Simulation summary

a 6-atom Ir cluster on monolayer WS2, lowest heaped or upright form
functional: r2SCAN+rVV10
shortest Ir-Ir distance within the cluster: 2.34 Å
shortest distance to a surface S atom: 2.19 Å
net Bader charge on the cluster: 0.27 e
net Hirshfeld spin moment on the cluster: 3.8 μB
adhesion energy against the free cluster frozen in this shape (positive if bound): 5.04 eV

amorphous Ga2O3 (a-Ga2O3), O atom (bonded to 3 Ga at 1.87 to 2.08 Å), quenched structure 4, no defects
functional: HSE06 on r2SCAN geometries
remark: such values missed their lab check; a learned potential made the glass; the sign means little, as η is near 1
quadrupole coupling C_Q of ¹⁷O: -4.46 MHz

hydroxylated (101) surface of α-cristobalite SiO2 with 4.9 single silanol groups nm⁻², etch step (*NH)2(*O)SiF + H(g) → (*NH)(*O)SiHF + *NH• (H• breaking the Si-N back bond, from the Si side; NH in place of two of the site's O neighbours), 1.63 nm² slab cell
functional: ωB97M-V//r2SCAN+rVV10
remark: not checked against measurements; the product is barely a minimum
reaction energy (from the separated reactants to the product): 1.28 eV

additional indium atom in an amorphous SiBCN matrix containing 8% hydrogen, charge state +3, EF at midgap, averaged over the lowest-energy site of each cell
functional: PBEsol on r2SCAN geometries
remark: not checked against measurements; the glass is a bond-switching model; the guest binds to a flaw of the glass in some cells; the glass settled further in some cells
solution energy (against bulk In): 2.31 eV
solution energy (against a free In atom): -0.41 eV

amorphous oxide with a metal composition of In:Ga:Zn = 2:2:1, In atom (with a share of the trapped electrons; neighbours O at 2.18, 2.23, 2.27, 2.29 and 2.42 Å; nearest metal Ga at 2.64 Å; 2.75 Å from the defect) at interstitial H (charge -1; as a hydroxyl; nearest metals Zn at 2.3 Å, Ga at 2.4 Å, Ga at 2.4 Å, In at 2.8 Å and In at 2.9 Å)
functional: HSE06 on r2SCAN geometries
remark: such values missed their lab check, which had only other elements; a learned potential made the glass; it may ionize in a larger cell; metals trap two of the electrons, and in HSE06 such forms are almost never as stable as charge +1
quadrupole coupling C_Q of ¹¹⁵In: -300 MHz
field-gradient asymmetry η: 0.28

gaseous GaH2(NHMe), name: dihydrido(methylamido)gallium
functional: ωB97M-V without VV10//ωB97X-D3(BJ)
dipole moment: 0.83 D

c-HfO2 (110) slab in vacuum (Fm-3m, 7 cation layers), bare slab, symmetry preserved
functional: LDA on r2SCAN+rVV10 geometries
remark: not checked against measurements; keeps its phase only while its symmetry is held
surface energy (mean of both faces): 1.78 J/m²
energy relative to the bulk monoclinic (P21/c) phase: 736.6 meV per cation
magnitude of the difference between its faces' vacuum levels: 0.00 eV

clean TiN(100), Cl atom (bonded to Si) of intact adsorbed Si2Cl6, surface coverage 0.86 nm⁻²
functional: r2SCAN ΔSCF on r2SCAN+rVV10 geometries
remark: not checked against measurements; partly dissociated, with a bond stretched by over 18%; a charge-transfer final state, so the main line may lie higher
core-level Cl 2p3/2 binding-energy shift (relative to Cl bonded to Si in gaseous Si2Cl6, after adding the adsorbate-free surface's work function): -4.22 eV
final-state (screening) part of the Cl 2p3/2 shift (relative to Cl bonded to Si in gaseous Si2Cl6, after adding the adsorbate-free surface's work function): -1.86 eV